We ran r2SCAN shifted to the HSE06 gap on orthorhombic Cr$_{3}$O$_{12}$Tl$_{2}$ (Pbcn, no. 60) and found that its n$_{∞}$ is 2.18, its electronic contribution to the dielectric constant is 4.76, its refractive index at 589 nm is 2.30, its birefringence in the long-wavelength limit is 0.016, its optical birefringence at 589 nm is 0.020 and its Abbe coefficient is 13.
When double perovskite CoNbO$_{6}$Sr$_{2}$ (Fm$\bar{3}$m, no. 225) is calculated with r2SCAN+U shifted to the HSE06 gap, the n$_{∞}$ is 2.23, the electronic contribution to the dielectric constant is 4.96, the refractive index at 589 nm is 2.30, the Abbe coefficient is 22, the absorption threshold for vertical transitions at α = 1 μm⁻¹ is 3.94 eV and the calculated absorption onset energy minus bandgap is 0.14 eV.